r2SCAN meta-GGA run on rubidium copper oxide (Rb₃CuO₃) in P1̄ finished: mean Bader charge on rubidium atoms = 0.81 e, mean Bader charge on copper atoms = 1.13 e, mean Bader charge on oxygen atoms = -1.19 e
r2SCAN meta-GGA run on tin tantalum oxide (SnTa₂O₆) in C2/m finished: minimum Ta–O interatomic distance = 1.83 Å, minimum Sn–O interatomic distance = 2.47 Å
r2SCAN meta-GGA run on V₂Fe₃Co₄ intermetallic in C2/m finished: magnetic moment on the vanadium atom = -1.21 μB
r2SCAN meta-GGA run on Sc₂Pt₂Ag intermetallic in P4/mbm finished: bandwidth of hyperbolic dispersion = 0.00 eV, mean interband ε″ (800–2500 nm) = 39
r2SCAN meta-GGA run on BiNa₂SbS₄ in P2/m finished: electron effective mass = 0.29 m0
r2SCAN+rVV10 run on HgBiTeI in P3m1 finished: hull distance = 107 meV per atom, atomization energy per atom = 2.01 eV atom⁻¹, crystallographic density Dx = 6.77 g/cm3, SOC-corrected formation energy = -0.124 eV atom⁻¹
r2SCAN+rVV10 run on AuSbI₄ in C2/c finished: calculated electronic band gap = 2.17 eV
r2SCAN meta-GGA run on CsLiCeO3 in Cmcm finished: n-type DOS effective mass = 18 m0, effective density of states for electrons at room temperature = 1.9e+21 cm⁻³, energy difference between the first and second conduction bands = 0.00 eV, mh = 1.9 m0, hole density-of-states effective mass = 5.3 m0, effective density of states in the valence band at room temperature = 3e+20 cm⁻³
r2SCAN+rVV10 run on AgSbSe in Pnma finished: heat of formation = -0.09 eV atom⁻¹
HSE06 hybrid DFT run on palladium vanadium telluride (Pd₂VTe₃) in P2₁/m finished: calculated electronic band gap = 0.00 eV
r2SCAN meta-GGA run on Y₆Pd₅Sn intermetallic in Cmmm finished: density of states at the Fermi level with spin-orbit coupling = 0.61 per eV per atom
r2SCAN meta-GGA run on YAg2SbS4 in P2/m finished: stiffness matrix element C11 = 73.7 GPa, stiffness matrix element C12 = 50.9 GPa, stiffness matrix element C13 = 55.9 GPa, stiffness matrix element C22 = 129 GPa, stiffness matrix element C23 = 55.9 GPa, stiffness matrix element C33 = 115 GPa
r2SCAN+rVV10 run on C₁₆H₁₂B₂Mn₂O₆ in P2₁/c finished: n-type DOS effective mass = 12 m0, effective density of states for electrons at room temperature = 1e+21 cm⁻³, energy difference between the first and second conduction bands = 0.00 eV, hole density-of-states effective mass = 28 m0, effective density of states in the valence band at room temperature = 3.7e+21 cm⁻³, energy spacing of the two uppermost valence bands = 0.00 eV
r2SCAN+rVV10 run on CsRb2VSe4 in I-42m finished: electron effective mass = 1.30 m0
r2SCAN meta-GGA run on AlNdO₃ perovskite in R3̄c finished: energy spacing of the two uppermost valence bands = 0.12 eV
r2SCAN meta-GGA run on yttrium copper tin germanide (Y₂Cu₂SnGe) in P3m1 finished: average Bader volume per Y atom = 15.7 Å^3, average Bader volume per Cu atom = 17.9 Å^3, average Bader volume per Sn atom = 28.6 Å^3, average Bader volume per Ge atom = 25.1 Å^3
r2SCAN meta-GGA run on CrFe₄Ir intermetallic in F4̄3m finished: Vzz at the Cr nucleus = 0.00 ×10²¹ V/m², Vzz at the Fe nucleus = -6.96 ×10²¹ V/m², ηQ(Fe) = 0.00, Vzz at the Ir nucleus = 0.00 ×10²¹ V/m²
r2SCAN meta-GGA run on LaGaF6 in Fm-3m finished: hull distance = 82 meV per atom, atomization energy per atom = 5.13 eV atom⁻¹, crystallographic density Dx = 3.57 g/cm3
r2SCAN+rVV10 run on C23H18Ag2N12 in P1 finished: n(H 1s) per atom summed over filled states = 0.7, mean energy of the filled hydrogen 1s states measured from the valence band edge = -5.78 eV
r2SCAN meta-GGA run on Ta3W3Mo2 in Immm finished: L* value = 80, CIELAB a* (+ red, − green) = 2, yellowness (b*) = 1, CIELAB chroma = 2
r2SCAN meta-GGA run on reidite (ZrSiO4) in I41/a finished: stiffness matrix element C16 = 28.5 GPa
r2SCAN meta-GGA run on HfZrPd₄Ga₂ intermetallic in P6̄m2 finished: interband ε2 at 0.5 eV = 25, interband ε2 at 0.75 eV = 29, interband ε2 at 1 eV = 23, interband ε2 at 1.25 eV = 14, interband ε2 at 1.5 eV = 11, interband ε2 at 2 eV = 6.8
r2SCAN+U run on CuMn₂P₂O₈ in P1̄ finished: stiffness matrix element C45 = -4.0 GPa, stiffness matrix element C46 = 2.2 GPa, stiffness matrix element C56 = -5.9 GPa
r2SCAN meta-GGA run on Mg2Rh4AlSn in P4/mmm finished: mean Bader charge on magnesium atoms = 1.61 e, mean Bader charge on rhodium atoms = -1.39 e, mean Bader charge on aluminum atoms = 1.83 e, mean Bader charge on tin atoms = 0.52 e
HSE06 hybrid DFT run on silver bismuth indium sulfide (Ag₄Bi₃InS₈) in R3̄m finished: calculated band gap in the presence of spin-orbit coupling = 0.07 eV
r2SCAN+rVV10 run on Ce₂SBr₂ in R3̄m finished: partial DOS of Ce 5d states at EF per eV and Ce atom = 0.63, partial DOS of Ce 4f states at EF per eV and Ce atom = 0.63, partial DOS of S 3p states at EF per eV and S atom = 0.021, partial DOS of Br 4p states at EF per eV and Br atom = 0.025
r2SCAN+rVV10 run on sodium thorium titanium telluride (Na₃ThTi₂Te₆) in C2/m finished: heat of formation = -1.11 eV atom⁻¹
r2SCAN meta-GGA run on In₄Ga₅Sn₂ intermetallic in P2/m finished: density of states at the Fermi level with spin-orbit coupling = 0.38 per eV per atom
r2SCAN+rVV10 run on ZrBaSeS₂ in P4/mmm finished: energy spacing of the two uppermost valence bands = 0.01 eV
r2SCAN with spin–orbit coupling run on YKP₂O₇ in Cmcm finished: valence-band spin splitting = 0.00 meV, spin-splitting parameter α of the valence band = 0.00 eV Å, SOC-induced conduction-band spin splitting = 0.00 meV, spin-splitting strength α in the conduction band = 0.00 eV Å
r2SCAN meta-GGA run on Bi4NiS7 in C2/m finished: modulus of rigidity = 24.3 GPa, Young's modulus E = 60.4 GPa, Poisson ratio = 0.24, crystallographic density Dx = 6.43 g/cm3, bulk modulus under hydrostatic loading = 37.9 GPa, universal elastic anisotropy (AU) = 1.1
r2SCAN meta-GGA run on Cr3FePd12 in P4/mmm finished: calculated electronic band gap = 0.00 eV